The reaction In-O + HCl → In-Cl + H-O of one molecule with one In-O bond in amorphous phase of In2O3 (at one 2.02 Å bond picked for a low product, with the attacked In bonded to 5 O, and the leaving O to 3 In at angles of 91° and 119° to the bond) was studied in PBE0-D3(BJ) on r2SCAN+rVV10 geometries (remark: a learned potential made the glass; the molecule falls apart with no barrier; the attacked bond doesn't fully break), where its computed gap of the cell at Γ (in the product) equals 2.97 eV.
Within DFT-r2SCAN, a hydroxyl's O at an O vacancy holding two H (charge +2) in amorphous GaZnO_x (Ga/Zn = 2/1) (remark: such values missed their lab check; a learned potential made the glass; some sites include a lasting rearrangement of the glass) is found to have a size of the quadrupole coupling C_Q of ¹⁷O (mean over 8 sites) of 6.06 MHz, a size of the quadrupole coupling C_Q of ¹⁷O (lowest of 8 sites) of 4.52 MHz, a size of the quadrupole coupling C_Q of ¹⁷O (highest of 8 sites) of 7.81 MHz and a scatter (1σ) of the size of the quadrupole coupling C_Q of ¹⁷O (over 8 sites) of 1.08 MHz.
Within DFT-r2SCAN, an O atom (bonded to 3 Ga at 1.86 to 1.93 Å) in Ga2O3 (amorphous) (defect-free, quenched sample 8) (remark: such values missed their lab check; a learned potential made the glass) is found to have a quadrupole coupling C_Q of ¹⁷O of 6.12 MHz and a field-gradient asymmetry η of 0.58.
Within ωB97M-V/SMD//B3LYP-D4, the first transition state in the aqueous cleavage of the Si-O bond of Si(OH)F2-OH by HF with H3O⁺ (3 further explicit waters, etchant at 1 mol/L, its parts already together, associative path; at this point: Si-F forms and H transfer) is found to have a Si-O Wiberg bond order (bond to the leaving group) of 0.76, an intrinsic atomic orbital charge on the central Si of 2.04 e, an intrinsic atomic orbital charge on the leaving O of -0.88 e and a Si-F Wiberg bond order (forming bond) of 0.18.